First-principles data

## tetragonal intermetallic Ca<sub>2</sub>Zn<sub>7</sub>In (space group P-4m2), Ni replacing Zn (site 3 of 5), with 3.57% nickel
GGA-PBEsol results
electronic density of states near the Fermi level (within about 0.4 eV): 0.464 states/eV per atom

## trigonal Ni<sub>3</sub>Pd<sub>3</sub>Ge<sub>2</sub>Si (space group P31m), neutral N at an interstitial site, cell size N<sub>atoms</sub> = 27
GGA-PBEsol results
electronic density of states near the Fermi level (within about 0.4 eV): 0.329 states/eV per atom

## monoclinic hafnium niobium titanium carbide (Hf<sub>3</sub>Nb<sub>3</sub>TiC<sub>7</sub>) (space group Cm), neutral Hf vacancy (site 3 of 3), cell size N<sub>atoms</sub> = 42
r²SCAN results
electronic density of states near the Fermi level (within about 0.4 eV): 0.254 states/eV per atom

## La3YSb4 (space group Cmmm), Lu substituting for Y, 1 in 4
HISS results
electronic density of states near the Fermi level (within about 0.4 eV): 0.071 states/eV per atom

## YRuRh2C (space group Cmmm)
GGA-PBEsol results
electronic density of states near the Fermi level (within about 0.4 eV): 0.534 states/eV per atom

## rhombohedral intermetallic Mg<sub>4</sub>RhAu<sub>2</sub>Ag (space group R-3m), Cd replacing Mg (next to 3 Ag, 4 Au, 6 Mg and 1 Rh), substituted fraction x = 1/16
rev-vdW-DF2 results
electronic density of states near the Fermi level (within about 0.4 eV): 0.324 states/eV per atom

## Hf5Ge3 (space group P63/mcm)
HSE06 results
electronic density of states near the Fermi level (within about 0.4 eV): 0.366 states/eV per atom

## tetragonal intermetallic ScTi<sub>4</sub>Rh<sub>5</sub> (space group P4/mmm), neutral Ti vacancy (14-fold site), cell size N<sub>atoms</sub> = 40
optB88-vdW results
electronic density of states near the Fermi level (within about 0.4 eV): 1.013 states/eV per atom

## tetragonal intermetallic Fe<sub>2</sub>Pt<sub>5</sub>Ni<sub>3</sub> (space group P4/mmm), Ir replacing Pt (site 2 of 3), with 4% iridium
GGA-PBEsol results
electronic density of states near the Fermi level (within about 0.4 eV): 1.294 states/eV per atom
spin polarization near the Fermi level: -20.31 %
net spin magnetisation per cell: 44.76 μB
maximum atom-resolved spin moment: 2.882 μB

## rhombohedral ordered Ge<sub>3.5</sub>Si<sub>2.5</sub>C (space group R3m), neutral C self-interstitial, cell size N<sub>atoms</sub> = 42
GGA-PBEsol results
electronic density of states near the Fermi level (within about 0.4 eV): 0.193 states/eV per atom

## trigonal intermetallic CaMg<sub>6</sub>Y<sub>2</sub> (space group P-31m), neutral Ca vacancy, cell size N<sub>atoms</sub> = 54
GGA-PBEsol results
electronic density of states near the Fermi level (within about 0.4 eV): 0.815 states/eV per atom

## rhombohedral intermetallic Mg<sub>3</sub>Hf<sub>2</sub> (space group R-3m), neutral Hf vacancy, cell size N<sub>atoms</sub> = 35
r²SCAN results
electronic density of states near the Fermi level (within about 0.4 eV): 0.607 states/eV per atom

## rhombohedral calcium yttrium sulfide (CaYS<sub>2</sub>) (space group R-3m), Pb replacing Ca, substituted fraction x = 1/7
r2SCAN+rVV10 results
electronic density of states near the Fermi level (within about 0.4 eV): 0.359 states/eV per atom

## Ag8As (space group I4/mmm), Pd substituting for Ag (next to 10 Ag and 2 As), 1 in 24
HSE06 results
electronic density of states near the Fermi level (within about 0.4 eV): 0.260 states/eV per atom

## A15 PdV<sub>3</sub> (space group Pm-3n), Sn replacing vanadium, substituted fraction x = 1/24
SCAN+rVV10 results
electronic density of states near the Fermi level (within about 0.4 eV): 1.121 states/eV per atom

## Sr2Pt3PdAl4 (space group P-4m2), neutral Pt-on-Al antisite (site 1 of 3), 30-atom cell
HSE06 results
electronic density of states near the Fermi level (within about 0.4 eV): 0.367 states/eV per atom

## CaYPt2 (space group Fm-3m), Au substituting for Pt, 1 in 16
MGGAC results
electronic density of states near the Fermi level (within about 0.4 eV): 0.445 states/eV per atom

## trigonal Mo<sub>2</sub>Ti<sub>3</sub>Si<sub>3</sub>C<sub>8</sub> (space group P3m1), Ga replacing Si (site 1 of 3), with 16.7% gallium
r2SCAN+SOC results
electronic density of states near the Fermi level (within about 0.4 eV): 0.321 states/eV per atom

## Ba3Sc2ZrO9 (space group P-3m1), neutral O vacancy (next to 2 Sc), 30-atom cell
HSE06 results
electronic density of states near the Fermi level (within about 0.4 eV): 0.413 states/eV per atom

## Ti4GaGe7 (space group C2), neutral Ga vacancy, 48-atom cell
HISS results
electronic density of states near the Fermi level (within about 0.4 eV): 0.275 states/eV per atom

## trigonal ordered HfSe<sub>1.75</sub>Te<sub>0.25</sub> (space group P3m1), neutral Te self-interstitial, cell size N<sub>atoms</sub> = 36
HSE06+D3(BJ) results
electronic density of states near the Fermi level (within about 0.4 eV): 0.069 states/eV per atom

## orthorhombic intermetallic Fe<sub>3</sub>Pt<sub>2</sub>Ni<sub>3</sub> (space group Pmmm), neutral Ni vacancy (next to 4 Fe, 4 Ni and 4 Pt), cell size N<sub>atoms</sub> = 32
BEEF-vdW results
electronic density of states near the Fermi level (within about 0.4 eV): 0.814 states/eV per atom
spin polarization near the Fermi level: -48.39 %
maximum atom-resolved spin moment: 3.012 μB

## tetragonal strontium germanide (Sr<sub>5</sub>Ge<sub>3</sub>) (space group I4/mcm), La replacing Sr (4-fold site), with 5% lanthanum
optB86b-vdW results
remark: doubtful: the average over energy may be far from the value at the Fermi level itself, and can even change the other way
electronic density of states near the Fermi level (within about 0.4 eV): 0.436 states/eV per atom

## HfRh6Ge3P (space group P-6m2), Ga substituting for Ge, 1 in 9
HSE06 results
electronic density of states near the Fermi level (within about 0.4 eV): 0.311 states/eV per atom